{"compound": "Ag₂TeSeS₂", "space_group": "Cc", "method": "r2SCAN and r2SCAN+rVV10", "remark": "signs depend on the cell's orientation", "ions' part of the Pockels coefficient (r33) [pm/V]": 9.45, "ions' part of the Pockels coefficient (r23) [pm/V]": 3.95, "ions' part of the Pockels coefficient (r42) [pm/V]": 3.58, "ions' part of the Pockels coefficient (r31) [pm/V]": -1.05, "ions' part of the Pockels coefficient (r53) [pm/V]": -1.25, "ions' part of the Pockels coefficient (r13) [pm/V]": 2.86}
{"compound": "BeZnSe₂", "space_group": "Pmc2₁", "method": "r²SCAN", "remark": "signs depend on the cell's orientation", "ions' part of the Pockels coefficient (r33) [pm/V]": 0.30, "ions' part of the Pockels coefficient (r23) [pm/V]": 0.03, "ions' part of the Pockels coefficient (r42) [pm/V]": -0.07, "ions' part of the Pockels coefficient (r51) [pm/V]": 0.03, "ions' part of the Pockels coefficient (r13) [pm/V]": -0.14}